Calculated properties

compound & space group & method & result \\
\hline
V4O7F5 & P1 & HSE06 & computed E$_{g}$ (direct) 2.68 eV \\
cubic Laves phase SrPd$_{2}$ & No. 227 & r²SCAN & bulk modulus B$_{0}$ 91 GPa \\
monoclinic Ni$_{8}$ZnGe$_{2}$ & No. 12 & r²SCAN & absolute value of the nuclear quadrupole coupling constant of germanium 29.7 MHz; frequency of the uppermost Ge NQR line 4.70 MHz \\
tetragonal K$_{2}$HgTiS$_{4}$ & No. 82 & r²SCAN+rVV10 & n(S 3p) per atom summed over filled states 4.9; normalized first moment of the occupied S 3p projected density of states about the VBM -1.73 eV \\